Computed values

At the DFT (r2SCAN) level, Al2PtNi5 (I4/mmm) shows a net moment of 0.23 μB/atom.

At the DFT (PBEsol) level, TaHf5C6 (C2/m) shows an elastic Debye temperature of 565.9 K.

According to DFT (r2SCAN), neutral antisite tellurium on the nickel sublattice in NiTeO4 (P-1) (36-atom cell) has a mean outward shift of the defect site's first shell of neighbours of 0.071 Å and a largest shift of a host atom of 0.176 Å.

At the DFT (r2SCAN) level, a (010) slab of BiInS2 (C2/m) (7.4 Å film) shows an ionization energy of 4.69 eV.

According to PET-MAD-S 1.6+D3(BJ) (machine-learned potential), CaBaLi2P2 (P-3m1) has a bulk modulus of 48 GPa.

At the hybrid DFT (HSE06) level, a (101) slab of MgB2S4 (I4/m) (12.3 Å film) shows a mean distance to the nearest neighbour of 1.955 Å, a distance between the film's outermost nuclei of 11.27 Å and a shortest distance between two atoms of 1.746 Å.

According to hybrid DFT (HSE06), an aluminum atom occupying a cadmium lattice site in Zn3CdS3Se (Pma2) (1 in 4) has a computed widest gap near the Fermi level of 2.588 eV and a computed gap between filled and empty levels of 0.000 eV.

According to EAM (force field), a (110) slab of AgPt2Mo (P4/mmm) (5.9 Å film) has a surface energy of 1.95 J/m2.

According to BEEF-vdW, a (11-20) slab of NiCo (P-6m2) (7.4 Å film) has a net moment of 1.22 μB/atom.

According to r²SCAN+D3(BJ)-ATM, a (010) slab of ZnSiO3 (Pnc2) (10.8 Å film) has a surface energy of 1.13 J/m2.

According to LAK, a free-standing 2D crystal of Sn3ZnO4 (remark: doubtful) has an ionization energy of 3.07 eV.

At the PET-OMat-S (machine-learned potential) level, a silver atom occupying a copper lattice site in In2CuPd5 (Pbam) (1 in 4) shows a substitution energy of 0.11 eV.

At the BLYP level, neutral antisite hafnium on the antimony sublattice in TiHfSb (P4/nmm) (24-atom cell, from the pure elements) (remark: doubtful: it includes the strain energy of another functional's geometry) shows a defect formation energy of 2.71 eV.

At the DFT (r2SCAN) level, a (100) slab of GaZnTiHf (I-4m2) (4.1 Å film) shows a mean distance to the nearest neighbour of 2.704 Å, a distance between the film's outermost nuclei of 2.167 Å and a shortest distance between two atoms of 2.670 Å.

At the optB88-vdW level, an arsenic atom occupying a silicon lattice site (site 1 of 3) in Ti5NbSi6 (Immm) (1 in 12) shows a density of states within about 0.4 eV of the Fermi level of 0.603 states/eV per atom.

According to r²SCAN+D4+SOC, MgBrAt (C2/m) has a computed band gap of 2.61 eV.